Simulation summary

## Ga<sub>7</sub>AlAs<sub>8</sub> (F-43m, no. 216), Au substituting for Al, an ordered alloy
r2SCAN with HSE06 band edges results
ZPL position for hole capture by a center of charge -2: 0.94 eV
reorganization energy for hole capture by the q = -2 defect: 0.10 eV
spectral width of the emission at T = 300 K (h⁺ capture, initial q = -2): 0.17 eV

## MgZnO<sub>2</sub> (Pmc2<sub>1</sub>, no. 26), Au substituting for Zn, an ordered alloy
r2SCAN with HSE06 band edges results
remark: this method missed its lab check on levels
ZPL position for hole capture by a center of charge -1: 2.22 eV
reorganization energy for hole capture by the q = -1 defect: 0.68 eV
classical hole capture barrier (q = -1): 0.87 eV